First-principles data

At the SOGGA level, orthorhombic Al$_2$Ga$_5$N$_7$ (Imm2, #44) (29% unlike-species pairs, Imm2 ordering) (remark: doubtful: it includes the strain energy of another functional's geometry) shows a heat of formation of -0.8 eV per atom. According to PBEsol+SOC, tetragonal Fe$_2$KS$_2$ (I4/mmm, #139) has a theoretical E$_{gap}$ of 0.0 eV. According to sX-LDA, CaPbAl2O5 (Cm) has a theoretical smallest direct gap of 3.086 eV and a median optical excitation energy of 7.934 eV. According to rVV10, monoclinic OsTe$_2$Br$_{12}$ (C2/m, #12) has a density of electronic states g(E) within roughly 0.4 eV on either side of the Fermi level of 0.300 states/eV per atom, a spin polarisation near the Fermi level of -74.80 % and a maximum spin magnetic moment on a single atom of 1.224 μ_B.